Te$_{2}$O$_{2}$SeS (Pm); HSE12 (remark: doubtful: it includes the strain energy of another functional's geometry); ΔH$_{mix}$ relative to TeOSe (P21/m) and TeOS (P21/m) 2.722 meV/atom